Computed values

formula	space group	case	method	remark	result
orthorhombic Hf0.5Zr0.5O2 between TiN(111) electrodes	-	Zr atom (bonded to 6 O at 2.08 to 2.40 Å and 1 F at 2.15 Å; bonded to the added F; 2.8 Å into the orthorhombic Hf0.5Zr0.5O2 from the electrode's outer plane that the polarization points towards) at F on O's site (1.1 Å outside the electrode's outer plane that the polarization points towards) in a stack	LAK ΔSCF on r²SCAN geometries	atoms' shifts narrowly missed their lab check; one small model of the interface; includes a wider rearrangement of the stack; atoms move off their sites; the stack's own moments are left out; a final state screened by an electron from the metal, up to 1 eV under the poorly screened one; the oxide's binding energies are probably too high	ΔBE (Zr 3d, Fermi-referenced solid minus vacuum-referenced ZrF4 gas) -9.25 eV
O vacancy with added N near the amorphous HfO2/amorphous InGaZn4O7 interface	-	0.2 Å into the a-HfO2 from interface 1	HISS	one site in one model; the defect moves or rebonds away from this site; a lower structure may be missing; includes a wider rearrangement of the stack; not checked against measurements	N binding energy at fixed charge state q = +2 (free-atom reference, positive = bound) 1.99 eV
m-hafnia	-	Nb(Hf)-H(i), charge -1, spin 1/2, about C1 symmetry, nucleus: O with 3 Hf at 2.08 to 2.22 Å, 1 H at 2.14 Å and 1 Nb at 2.18 Å, 2.18 Å from the atom with the most spin	r²SCAN on HSE06 geometries	-	¹⁷O quadrupole coupling constant -1.35 MHz; ∫(ρ↑ − ρ↓) dV over the atom's Voronoi cell 0.026 electrons
(0001)-oriented beta-Si3N4 with surface concentrations of 6.0 NH2/nm2 and 6.0 NH/nm2	-	reaction N-Ti(NH2)2(NMe2)* + NH3 → N-Ti(NH2)3* + HNMe2 (co-reactant's ligand exchange; following N-H* + Ti(NMe2)4 → N-Ti(NMe2)3* + HNMe2 and then N-Ti(NMe2)3* + NH3 → N-Ti(NH2)(NMe2)2* + HNMe2 and then N-Ti(NH2)(NMe2)2* + NH3 → N-Ti(NH2)2(NMe2)* + HNMe2; the grafted Ti is bonded to one NH of the surface), 1.50 nm² supercell	r²SCAN+rVV10	-	d_Ti–N (newly formed bond, final state) 1.91 Å
beta-Ga2O3	C2/m	Ca on Ga's site next to Ge on Ga's site, charge +1, spin 1/2, on the Ga site with 4 O at a mean 1.84 Å and the Ga site with 6 O at a mean 2.00 Å, about C1 symmetry, nucleus: Ge with 4 O at 1.73 to 1.77 Å, part of the defect, 4.85 Å from the atom with the most spin	r²SCAN on HSE06 geometries	the isotropic part lacks core polarization	isotropic ⁷³Ge hyperfine constant 0.12 MHz; uniaxial part (A∥ − A_iso)/2 of the Ge-73 hyperfine tensor -0.02 MHz
amorphous phase of In-Ga-Zn-O with 1:1:2 cation stoichiometry	-	O atom (bonded to 1 Ga and 2 Zn; 3.17 Å from the defect) at an O vacancy holding two H (charge 0; as two H on metals; the missing O was bonded to 1 Ga and 2 Zn; nearest metals Ga at 1.9 Å, Zn at 1.9 Å, Zn at 2.1 Å, Zn at 3.1 Å and Ga at 3.3 Å)	DFT (r2SCAN)	such values missed their lab check; a learned potential made the glass	nuclear quadrupole coupling constant C_Q of ¹⁷O 4.71 MHz; η (EFG) 0.66
gas-phase protonolysis TS for Sn(CH3)I3 + HI → SnI4 + CH4	-	singlet-state reaction	ωB97X-D3(BJ)	-	length of the developing hydrogen–carbon bond 1.39 Å; forming-bond H-C Mayer BO 0.36
amorphous InZnO_x (In/Zn = 1/5)	-	In atom (bonded to 6 O; 2.68 Å from the defect) at an O vacancy holding two H (charge +2; as one H on metal and a hydroxyl; the missing O was bonded to 2 In and 2 Zn; nearest metals Zn at 1.8 Å, In at 2.4 Å, In at 2.4 Å, Zn at 2.8 Å and Zn at 3.6 Å)	DFT (r2SCAN)	not checked against measurements; a learned potential made the glass; without the cell's charged background, about 0.2 eV higher per unit of positive charge; with the core hole its sign may differ	initial-state In 1s core-level binding energy shift relative to the In average in the defect-free film 0.27 eV; initial-state In 1s core-level binding energy shift relative to the same atom in the defect-free structure 0.51 eV
CH3CH* + O* → CH3C* + OH* step on the (100) surface of Ir	-	-	rev-vdW-DF2	-	C–H distance in the transition state, breaking bond 1.31 Å; transition-state H–O distance for the bond being formed 1.29 Å; abs(ν_imag) at the TS, rigid slab 1335 cm-1; net charge on the adsorbate at the saddle point (Bader partitioning) -0.74 e; ZPE(TS) − ZPE(reactant state) -0.13 eV
CoSi2	Fm-3m	randomly placed Pd atoms on Co sites, 2.9 per 100 lattice sites, or 9% of the Co sites, atoms at rest, averaged over directions	LDA + Kubo-Greenwood on PBEsol geometries	the extrapolation to zero broadening is over 20% unsure	ρ_0 6.3 μΩ cm; residual resistivity per unit defect concentration 2.2 μΩ cm per % of sites
initially unpassivated niobium (110) surface with sulfur adsorbed to an areal density of 4.3 atoms/nm²	-	0.92 nm² surface cell	r²SCAN+rVV10	-	N_broken (back bonds, per cell) 0
SiH2I2 on a fluorinated bixbyite Y2O3(111) slab with 3.1 F in bridging sites per nm²	-	coverage 0.52 per nm², reacted: split into SiH2I (on O and Y) and I (on Y), 1 I-Si bond opened	ωB97M-V//r²SCAN+rVV10	not checked against measurements; other products may be lower	E_ads for reactive adsorption from the gas phase (negative if exothermic) -3.47 eV
HfS2(P-3m1):N_S 1.04%, 3.1×10²⁰ cm⁻³	-	neutral dopants periodically arranged in the layered bulk, cell fixed to the undoped r2SCAN+rVV10 one, spin-orbit interaction omitted	r²SCAN on r²SCAN+rVV10 geometries	not checked against measurements	depth of the Fermi level below the VBM (pristine host, same hole density, compensating jellium) 0.061 eV
reaction of TiI4(g) with 3 SiH3CH3(g) to give TiSi2(s), SiI4(g), 3 H2(g) and 3 CH4(g)	-	-	optB88-vdW//rev-vdW-DF2	this method missed its lab check, putting depositions too far uphill	reaction energy (electronic) -0.41 eV; reaction Gibbs energy at 200 °C with all gaseous species at partial pressures of 1 bar -1.61 eV; reaction Gibbs energy at 300 °C with all gaseous species at partial pressures of 1 bar -1.87 eV; reaction Gibbs energy at 400 °C with all gaseous species at partial pressures of 1 bar -2.13 eV
a single Mo adatom at an A step (with a square microfacet) of Pd(111)	-	-	DFT (PBEsol)	the adatom is metastable, as it's lower once it enters or rearranges the surface; functionals disagree on its spin	adsorption energy difference between the foot of the step and the terrace (step minus terrace, negative if the step is favored) -1.541 eV
a single Zn adatom on monolayer WS2	-	unreacted with the surface	r²SCAN+rVV10	this method missed its lab check	energy gain on adsorption of an isolated atom, E(slab) + E(free atom) − E(adatom/slab) 0.17 eV